crystal, system, theory, result
metathesis reaction IrHF5 + AlH3 → IrH2F4 + AlH2F in the gas phase, -, ωB97X-D3(BJ), "transition-state entropy at 298 K and 1 bar (relative to the separated reactants, quartet path, step 1 of 2) -137.1 J/(mol K); zero-point contribution to the transition-state enthalpy (relative to the separated reactants, quartet path, step 1 of 2) -2.1 kJ/mol"
gas-phase addition MoO2(C5H7O2)2 + HCHO → Mo(HCOO)(C5H7O2)2(OH), acac: acetylacetonate, ωB97X-D3(BJ), "entropy of the transition state of step 1 in the 2-step triplet path relative to the isolated reactants at 298 K and 1 bar -156.1 J/(mol K); ΔZPE‡ of step 1 of 2, triplet, vs. separated reactants 0.5 kJ/mol"
the gas-phase reaction Ru(C2H5)Cp(CO)2 + Si(OH)(OSiH3)3 → Ru(OSi(OSiH3)3)Cp(CO)2 + C2H6, second reactant: a molecular model of a lone silanol; surface modeled: silica, ωB97X-D3(BJ), "TS entropy at 298 K and 1 bar relative to separated reactants (singlet pathway, step 2 of 2) -206.8 J/(mol K); ΔZPE‡ relative to separated reactants (singlet path, step 2 of 2) 0.7 kJ/mol"
the gas-phase ligand exchange InCl3 + BBr3 → InBrCl2 + BBr2Cl, -, ωB97X-D3(BJ), "TS entropy at 298 K and 1 bar relative to separated reactants (singlet pathway, step 2 of 2) -165.9 J/(mol K); ΔZPE‡ relative to separated reactants (singlet path, step 2 of 2) 1.0 kJ/mol"